IrPtSi2 (P21/m), As substituting for Si (6-fold site), 1 in 16 by GGA-PBEsol -> density of states within about 0.4 eV of the Fermi energy 0.174 states/eV per atom
InGa3P2As2 (No. 42) by GGA-PBE -> calculated VBM–CBM gap 0.44 eV
tantalum(IV) telluride (No. 194), As dopant on a Te site (AsTe), site fraction 1/16 by SevenNet-0 (machine-learned potential) (remark: doubtful: it includes the strain energy of another functional's geometry) -> ΔE_sub 0.16 eV
zirconium titanate (No. 88) by GGA-PBE (remark: doubtful: it includes the strain energy of another functional's geometry) -> ZrO2–TiO2 mixing energy (P42/nmc endmembers as reference) -61.71 meV per atom
monoclinic ZrO2 (P21/c), (001) surface, 10.4 Å film by HSE06@PBE -> EA 2.80 eV; vs experimental value: ZrO2 (phase not stated): electron affinity 2.4 eV
elemental tantalum (No. 229) by r²SCAN -> density of states within about 0.4 eV of the Fermi energy 1.213 states/eV per atom
WMoSi4 (C2/m), (100) surface, 3.9 Å film by GGA-PBE -> work function φ 4.44 eV
Mg3ZnSe3S (No. 123) by SevenNet-l3i5 (machine-learned potential) (remark: doubtful: the cell and its end members may not have kept one structure) -> Mg3ZnS4–Mg3ZnSe4 mixing energy (Pm-3m endmembers as reference) 18.06 meV per atom
Al2Ga2As3Sb (No. 25) by rSCAN -> effective mass of electrons 0.15 m0
SnSb (P63/mmc) by GGA-PBE -> length of lattice vector a 4.273 Å, lattice constant c 7.589 Å, mass density 6.656 g/cm³, average nearest-neighbor distance ⟨dNN⟩ 3.112 Å, mean Sn–neighbor distance (6 nearest neighbors) 3.112 Å; vs experimental value: SnSb (B1, Fm-3m): density 6.94 g/cm³
FeCoB (Fmmm) by GGA-PBE -> density of states within about 0.4 eV of the Fermi energy 0.861 states/eV per atom, DOS spin polarization near EF -27.42 %, highest spin magnetic moment among all atomic sites 1.820 Bohr magnetons
cobalt dichloride, neutral vacant Co site (VCo) in a sheet, 36 atoms per supercell by GGA-PBE -> total spin magnetic moment of the cell 35 Bohr magnetons, highest spin magnetic moment among all atomic sites 2.577 Bohr magnetons
low quartz (silicon(IV) oxide), B dopant on a Si site (BSi), site fraction 1/9 by GGA-PBEsol -> length of lattice vector a 4.875 Å, lattice constant c 5.370 Å, avg. dopant–NN distance (4 neighbors) 1.465 Å, relative change in mean atomic volume -3.727 %
Ga4Al3InP8 (No. 6) by GGA-PBE (remark: doubtful: it includes the strain energy of another functional's geometry) -> formation energy per atom -0.47 eV per atom
HfPtS2Se2 (Pm), sheet, 1 layer by rev-vdW-DF2 (remark: doubtful) -> ionisation energy 5.87 eV
tetragonal BiOCl (P4/nmm), sheet, 2 layers by HSE06@PBE -> ionisation energy 8.20 eV
Mo4W2CoIr (No. 6) by PET-OMat-S (machine-learned potential) -> Hill shear modulus 99.24 GPa, Hill-averaged Young's modulus 264.7 GPa, largest normal-mode wavenumber at the simulation cell's Brillouin-zone center 279.7 cm⁻¹, Mo6CoIr–W6CoIr mixing energy (Pm-3 endmembers as reference) -4.590 meV per atom
TiNbInC (P-6m2) by PET-OMat-S (machine-learned potential) -> cell volume per atom 15.6 A^3/atom
Ti2TaWN2 (No. 99) by PET-MAD-S 1.6 (machine-learned potential) -> Hill shear modulus 82.75 GPa, Hill-averaged Young's modulus 216.9 GPa, elastic constant C11 348.3 GPa, elastic constant C12 203.4 GPa, elastic constant C13 165.6 GPa, elastic constant C33 167.6 GPa
Pd3Sb2Se2 (No. 12) by PET-OMAD-S (machine-learned potential) -> B0 65 GPa
NbSi3C4 (No. 156), vanadium dopant on a Nb site, site fraction 1/4 by GGA-PBEsol -> length of lattice vector a 3.130 Å, lattice constant c 10.50 Å, avg. dopant–NN distance (4 neighbors) 1.971 Å, relative change in mean atomic volume -1.369 %
HfTi3O8 (No. 10), F dopant on an O site (FO) (site 2 of 4), F doping level: 12.5% by GGA-PBE -> total spin magnetic moment of the cell 1 Bohr magnetons, highest spin magnetic moment among all atomic sites 0.322 Bohr magnetons
Sc6GaTe2 (No. 189) by r²SCAN -> density of states within about 0.4 eV of the Fermi energy 0.968 states/eV per atom
zinc silicon nitride (No. 156), O dopant on a N site (ON) (next to 3 Si and 1 Zn), site fraction 1/18 by GGA-PBE -> ΔE_sub 0.05 eV
carbon, Si on a lattice site (SiC) in a sheet, site fraction 1/32 by PBE+D3(BJ) -> calculated occupied-unoccupied gap 0.107 eV
TaV3O8 (No. 12) by GGA-PBE -> mean V–neighbor distance (6 nearest neighbors) 1.965 Å
wurtzite aluminum monophosphide(10-10) surface (No. 186), 6.7 Å thick film by GGA-PBEsol -> EA 3.97 eV
HfTiO4 (Cm), neutral O vacancy (next to 3 Ti), 36-atom cell by GGA-PBE -> total spin magnetic moment of the cell 0.000 Bohr magnetons, highest spin magnetic moment among all atomic sites 0.179 Bohr magnetons
hexagonal molybdenum(IV) telluride, neutral Te self-interstitial (Te(i)), 24 atoms per supercell by rev-vdW-DF2 (remark: doubtful) -> total spin magnetic moment of the cell 0.182 Bohr magnetons, highest spin magnetic moment among all atomic sites 0.034 Bohr magnetons
cubic BaZrO3 (Pm-3m), neutral Li interstitial, 40-atom cell by GGA-PBE -> largest host-atom relaxation distance 0.346 Å
Ta2VCo6Ni3 (No. 160) by SevenNet-0 (machine-learned potential) -> Hill shear modulus 57.60 GPa, Hill-averaged Young's modulus 159.3 GPa, largest normal-mode wavenumber at the simulation cell's Brillouin-zone center 268.2 cm⁻¹, VCo2Ni–TaCo2Ni mixing energy (R-3m endmembers as reference) 22.46 meV per atom, isotropic Poisson ratio (VRH) 0.383, polycrystalline P-wave velocity 5.244 km s⁻¹
Hf4ZrN5(010) surface (No. 71), 4.5 Å thick film by PET-OMat-S (machine-learned potential) -> surface formation energy 1.20 J/m2